{"compound": "ionizing collision of an electron with a free HfOI₂ molecule producing HfI₂ + O⁺ + 2e", "method": "PBE0-D3(BJ)//ωB97X-D3(BJ)", "remark": "not checked against measurements", "thermochemical threshold energy at 0 K [eV]": 21.20}
{"compound": "gas-phase dissociative ionization e⁻ + In(acac) → In⁺ + acac + 2 e⁻", "system": "acac: acetylacetonato", "method": "ωB97M-V//ωB97X-D3(BJ)", "remark": "not checked against measurements", "thermochemical threshold energy at 0 K [eV]": 9.61}
{"compound": "electron-impact fragmentation of SnF₂Cl gas into the cation SnF₂⁺ and the atomic anion Cl⁻", "method": "PBE0-D3(BJ)//ωB97X-D3(BJ)", "remark": "not checked against measurements", "thermochemical threshold energy at 0 K [eV]": 9.08}
{"compound": "O⁻ production by DEA to gas-phase SbO₂F with SbOF as the neutral fragment", "method": "CCSD(T)//ωB97X-D3(BJ)", "remark": "not checked against measurements", "thermochemical threshold energy at 0 K [eV]": 0.79}
{"compound": "ionizing collision of an electron with a free CHBr₃ molecule producing CHBr₂ + Br⁺ + 2e", "method": "PBE0-D3(BJ)//ωB97X-D3(BJ)", "thermochemical threshold energy at 0 K [eV]": 14.23}
{"compound": "gas-phase ion-pair formation e⁻ + BH2(SiMe3) → BH2⁻ + SiMe3⁺ + e⁻", "method": "B2GP-PLYP-D3(BJ)//ωB97X-D3(BJ)", "remark": "not checked against measurements; a ground state's spin is unsure", "thermochemical threshold energy at 0 K [eV]": 9.64}
{"compound": "the gas-phase dissociative ionization e⁻ + In(O)Me → InO + CH3⁺ + 2 e⁻", "method": "CCSD(T)//ωB97X-D3(BJ)", "remark": "not checked against measurements", "thermochemical threshold energy at 0 K [eV]": 12.17}
{"compound": "gas-phase dissociative ionization e⁻ + NiH(dmap) → NiH + dmap⁺ (rearranged) + 2 e⁻", "system": "dmap: 1-dimethylamino-2-propoxo", "method": "r2SCAN-D4//ωB97X-D3(BJ)", "remark": "not checked against measurements", "thermochemical threshold energy at 0 K [eV]": 8.90}
{"compound": "electron-impact fragmentation of AlFBr₂ gas into the cation AlFBr⁺ and the atomic anion Br⁻", "method": "ωB97M-V//ωB97X-D3(BJ)", "remark": "not checked against measurements", "thermochemical threshold energy at 0 K [eV]": 8.94}
{"compound": "gas-phase dissociative electron attachment e⁻ + Mo(dmae)2 → Mo(dmae)⁻ (rearranged) + dmae", "system": "dmae: 2-dimethylaminoethoxo", "method": "B2GP-PLYP-D3(BJ)//ωB97X-D3(BJ)", "remark": "not checked against measurements; a ground state's spin is unsure", "thermochemical threshold energy at 0 K [eV]": 5.09}
{"compound": "Br atom elimination from TiBr₂ upon gas-phase electron capture to leave the TiBr⁻ anion", "method": "PBE0-D3(BJ)//ωB97X-D3(BJ)", "remark": "not checked against measurements", "thermochemical threshold energy at 0 K [eV]": 3.28}
{"compound": "gas-phase dissociative ionization e⁻ + SiH2(OMe) → SiH(OMe) + H⁺ + 2 e⁻", "method": "PBE0-D3(BJ)//ωB97X-D3(BJ)", "remark": "not checked against measurements", "thermochemical threshold energy at 0 K [eV]": 16.02}